First-principles data

Task: estimate the DFT-PBEsol result for lattice diffusion of Li in Rh (remark: the same calculation in r2SCAN missed its lab check).
Answer: migration energy of the Li–vacancy pair on Rh sites 1.75 eV and migration barrier of the Li interstitial or interstitialcy 1.69 eV